Simulation summary

bilayer of GaSe-type GaInS2 (S-Ga-In-S from the bottom) on PtSe2 in AbC BaaB stacking, bottom-up stacking notation, uppercase anions, strained into a commensurate 1×1 cell by LDA (remark: not checked against measurements) => valence-band maximum (VBM) vs. vacuum above the slab -5.991 eV, CBM vs. vacuum (top surface) -4.811 eV
near-interface O vacancy in Si4O5N2/Si(001), 4.8 Å into the a-Si4O5N2 layer from interface 2, bonded to 2 Si, EF at EV(Si), reference: O2 molecules by HSE06 (remark: one site in one model; the carrier is trapped on other atoms nearby; its rebonding leaves an atom further out short of a bond; not checked against measurements) => ΔHf (q = +1) 6.29 eV
CH3 adsorbed on silicon-terminated RhSi(011) with the MnP structure (lattice axes b < a < c) and a precoverage of 12.6 Si per nm², supercell area of 1.58 nm² by r²SCAN+rVV10//rev-vdW-DF2 (remark: the same calculation in rev-vdW-DF2 missed its lab check on clean surfaces; the search may have missed a lower arrangement of the layer) => adsorption energy ΔE_ads (exothermic negative) -2.67 eV, weakening of adsorption relative to the clean surface (positive if weaker) -0.08 eV
MgZnO2 (Pmc2₁) with 12.5% Al substitution for Mg (2.6×10²¹ cm⁻³), ordered alloy, neutral dopants in a periodic supercell, undoped r2SCAN lattice parameters, without SOC by LAK on r²SCAN geometries (remark: not checked against measurements) => calculated band gap of the pristine host 2.852 eV
reaction AlH3(N(CH3)3)* → AlH2(N(CH3)3)* + H* on Al/Cu-terminated η2-CuAl(001) (axes b < c < a) by r²SCAN+rVV10//rev-vdW-DF2 (remark: this method puts whole depositions too far uphill) => reaction energy with each species adsorbed separately 0.43 eV
hexagonal GaN, Zn-for-Ga substitution paired with a B-for-Ga substitution (Zn_Ga–B_Ga), charge -1, atom: N with 1 B at 1.59 Å, 2 Ga at 1.96 to 1.97 Å and 1 Zn at 2.08 Å, 1.6 Å from the defect by HSE06 ΔSCF on r²SCAN geometries (remark: such values missed their lab check) => N 1s XPS chemical shift relative to the defect-free host -0.66 eV
layer of adsorbed N(CH3)2 on the Al/Cu-terminated (101) facet of θ-CuAl2, supercell area of 1.41 nm² by RPBE//rev-vdW-DF2 (remark: not checked against measurements; the surface itself rearranges; may be far too high, as forms that rebuild the surface were set aside) => adsorbate formation energy, averaged over all adsorbates at 6.4/nm², with respect to CH4(g), NH3(g) and H2(g) 3.18 eV
β-Ga2O3 (space group C2/m), Mo-for-Ga substitution (Mo_Ga), charge +2, spin 1/2, on the Ga site with 6 O at a mean 2.00 Å, about Cs symmetry, nucleus: Ga with 4 O at 1.81 to 1.94 Å, 3.38 Å from the atom with the most spin by DD-PBE0 on HSE06 geometries (remark: the isotropic part lacks core polarization) => isotropic hyperfine parameter a(⁶⁹Ga) 5.83 MHz, ⁶⁹Ga anisotropic hyperfine parameter b (A∥ = a + 2b) 0.44 MHz
gas-phase protolysis Hf(N(CH3)2)3Cp + N2H4 → Hf(N(CH3)2)3(NH2NH) + CpH by ωB97X-D3(BJ) => ΔSr(T = 298 K, P = 1 bar) 29.1 J/(mol K), zero-point energy difference (products minus reactants) -7.4 kJ/mol
amorphous indium-zinc oxide (1:1 In:Zn), Zn atom (bonded to 4 O; 3.65 Å from the defect) at an O vacancy holding one H (charge -1; as H on metal; the missing O was bonded to 1 In and 2 Zn; nearest metals Zn at 1.7 Å, Zn at 1.9 Å, In at 2.1 Å, Zn at 3.3 Å and Zn at 3.5 Å) by LAK on r²SCAN geometries (remark: such values missed their lab check; a learned potential made the glass; it may ionize in a larger cell; metals trap two of the electrons, and in HSE06 such forms are almost never as stable as charge +1) => ⁶⁷Zn NQCC (C_Q) 27.7 MHz
amorphous Ga-Zn oxide (Ga:Zn = 1:1), O atom (of those within 4 Å) whose 1s level changes most at interstitial H (charge -1) by LAK ΔSCF on r²SCAN geometries (remark: not checked against measurements; a learned potential made the glass; without the cell's charged background, about 0.2 eV higher per unit of positive charge; some sites aren't minima in HSE06; some sites include a lasting rearrangement of the glass; most sites probably have a lower form) => O 1s core-level binding energy shift relative to the O average in the defect-free film, averaged over the 6 sites bonded to 1 Ga and 3 Zn -0.26 eV
Cl interstitial in amorphous In-Ga-Zn-O (In:Ga:Zn = 10:1:1), avg. over sites by HSE06 (remark: a learned potential made the glass; not checked against measurements; a lower hop is often missed; one hop doesn't show how mobile it is) => minimum single-hop activation energy for Cl migration, q = -1 1.89 eV
HfO2 (monoclinic, (001) orientation) on SiO2 (amorphous), O atom (bonded to 1 Si at 1.62 Å and 2 Hf at 2.19 to 2.23 Å; 2.3 Å from the defect's centre; at the interface) at an O vacancy (charge +1; spin moment 1 μB; 0.7 Å into the monoclinic HfO2 from the interface) in a stack by PBEsol ΔSCF on HSE06 geometries (remark: atoms' shifts narrowly missed their lab check; one small model of the interface; the mean of any spin-split line) => shift in the oxygen 1s binding energy from its average in the interior of the monoclinic HfO2 in the structure without the defect 1.37 eV
Mg3CdTe4 (space group P-43m), Cr on Cd's site, an ordered alloy by HSE06 (remark: this method missed its lab check on levels) => zero-phonon energy for hole capture at a centre of charge -1 1.88 eV, E_rel (h⁺ capture at q = -1) 0.24 eV, mean energy of the phonons coupled to hole capture by a centre of charge -1 26 meV, HR factor S, lower limit (h⁺ capture, charge state -1) 9.0, classical barrier for nonradiative hole capture in charge state -1 2.86 eV, emission maximum assuming radiative hole capture by a center of charge -1 1.64 eV
gaseous ZnMe(iPr), name: isopropyl(methyl)zinc by G0W0@ωB97X-D3(BJ)//ωB97X-D3(BJ) (remark: not checked against measurements) => binding energy of occupied level 8, counted from the highest, with levels of like energy grouped 15.0 eV, binding energy of occupied level 9, counted from the highest, with levels of like energy grouped 16.4 eV, binding energy of occupied level 10, counted from the highest, with levels of like energy grouped 16.5 eV, binding energy of occupied level 11, counted from the highest, with levels of like energy grouped 18.8 eV, binding energy of occupied level 12, counted from the highest, with levels of like energy grouped 21.6 eV, binding energy of occupied level 13, counted from the highest, with levels of like energy grouped 22.1 eV
(111)B-oriented InAs with a clean 2×2 surface, reaction Ga(C2H5)3(g) → Ga(C2H5)2* + C2H5* (dissociative adsorption) at two atoms of one trimer (bare As and bare As), 1.92 nm² supercell by r²SCAN+rVV10 => d(Ga–As) at the TS (bond formed) 2.61 Å, d(C–As) at the TS (bond formed) 2.38 Å, transition-state interatomic distance of the Ga–C bond broken in the reaction 2.32 Å, lower bound on the magnitude of the imaginary frequency at the transition state 136 cm⁻¹
SiH4 adsorbed on Co/Si-terminated CoSi(100) precovered with 13.7 Si per nm², 1.17 nm² cell by RPBE//rev-vdW-DF2 (remark: the same calculation in rev-vdW-DF2 missed its lab check on clean surfaces) => adsorption energy ΔE_ads (exothermic negative) 0.13 eV
Ge(100)-(2×1):H with H–Ge–Ge–H dimers, O atom (in O2; bonded to O, and to Ge of the surface; one of 2 alike) of reacted O2 (inserted into a surface Ge-Ge bond), surface concentration Γ = 0.78 nm⁻² by HSE06 ΔSCF on r²SCAN+rVV10 geometries (remark: not checked against measurements; other products may be lower; less sure, as electrons probably drifted into a level that the hole pulls down) => oxygen 1s core-electron binding energy shift (ΔCEBE) from O bonded to 2 H in gaseous H2O -3.94 eV
zinc-blende ZnS (space group F-43m), Al on Zn's site next to Na on Zn's site, in its lowest form at each charge by HSE06 (remark: not checked against measurements) => V_rel (q = 0) 11.9 Å^3, minimum dE_f/dε over defect orientations for biaxial tensile strain in the (001) plane, charge state 0 -54 meV/%, largest (most positive or least negative) strain derivative of the formation energy among defect orientations, (001) biaxial tension, q = 0 -42 meV/%, strain sensitivity of the defect formation energy under [110] uniaxial tensile stress, signed minimum over orientations (q = 0) -32 meV/%, rate of change of the formation energy with uniaxial-stress tensile strain along [110], q = 0, highest value over orientations -20 meV/%
C-type Y2O3, N-for-O substitution paired with an Al-for-Y substitution (N_O–Al_Y), charge 0, spin 1/2, on the Y site with 6 O at a mean 2.28 Å, about C1 symmetry, nucleus: O with 4 Y at 2.23 to 2.34 Å, 3.14 Å from the atom with the most spin by HSE06 => ¹⁷O principal hyperfine coupling constant (smallest in magnitude) -3.05 MHz, intermediate-magnitude principal value of the ¹⁷O hyperfine tensor -3.09 MHz, principal component of A(¹⁷O) with the largest absolute value -12.5 MHz, core spin-polarisation contribution to A_iso(¹⁷O) 2.47 MHz
bare InP(110) surface, C atom (in C2H6In; bonded to 3 H and In; C-In 2.17 Å) of reacted InMe3 (split into C2H6In (on In and P) and CH3 (on P)), surface concentration Γ = 0.68 nm⁻² by PBEsol ΔSCF on r²SCAN+rVV10 geometries (remark: its lab check passed, but had no case like this; other products may be lower) => C 1s binding energy (referenced to the vacuum level of the adsorbate-free surface, calibrated to one measured line) 288.11 eV
CoCp(CO)2 adsorbed on bare GaAs(110), molecular adsorption, coverage 0.74 nm⁻² by r²SCAN+rVV10 => shortest bond from adsorbate Co to surface Ga 2.84 Å, largest Co-C bond length change upon adsorption -0.037 Å, largest C-C bond length change upon adsorption -0.037 Å
4H-SiC (space group P63mc), S-for-Si substitution (S_Si), 4H polytype, charge +2, C3v symmetry, local vibrational mode: the 3rd highest of 3, mostly of atoms other than the defect's S, in a phonon gap by r2SCAN => mode KE fraction on one C at 1.80 Å from defect S (max. of 4 values) 0.56, fraction of the mode's kinetic energy on a C atom 1.80 Å from the defect's S atom (2nd largest fraction among 4 such atoms) 0.10, kinetic energy distribution (KED) fraction for the S atom in the defect 0.08, kinetic energy fraction of the mode localised on the 3rd largest contributor of the 4 C neighbours at 1.80 Å from the defect S 0.03, fraction of the mode's kinetic energy on a C atom 1.80 Å from the defect's S atom (4th largest fraction among 4 such atoms) 0.02
perovskite BaTiO3 with 2 Ba replaced by La and 2 Ti by Sc in a supercell of 8 formula units, a single quasirandom cell relaxed at zero stress, Cm, a ≤ b ≤ c in the pseudocubic frame, one domain at 0 K, clamped strain by LDA (remark: the same calculation in r2SCAN+rVV10 missed its lab check; the cell is polar, so this may be a frozen ferroelectric's response) => smallest eigenvalue of the static dielectric tensor 41.5, second-largest principal static dielectric constant 64.7, static relative permittivity εr (maximum principal value) 132